First-principles data

| Compound | Symmetry | Theory | Remark | Result | observed |
|---|---|---|---|---|---|
| PbNCSCl | P2$_1$/m | LAK | doubtful: it includes the strain energy of another functional's geometry | ΔE$_f$ -0.6 eV atom⁻¹ | - |
| Ti$_3$VAl$_2$C$_2$ | P3m1 | DFT (LDA) | - | DOS within ~0.4 eV of E$_F$ 0.469 states/eV per atom | - |
| Bi$_2$Te$_2$Se | R$\bar{3}$m | PBE+D3(BJ) | - | unit cell dimension a 4.296 Å; unit cell dimension c 29.63 Å; ρ 7.914 g/cm3; average distance from each atom to its closest neighbor 3.056 Å; mean interlayer distance 9.876 Å | a = 4.28, c = 29.86 Å (tetradymite type, hexagonal axes), density = 8.08 g/cm³ (kawazulite, calculated from X-ray cell) |
| Y$_2$Fe$_3$CoB$_4$ | C222 | DFT-PBEsol | - | average distance from Fe to its 4 nearest neighbors 1.976 Å | - |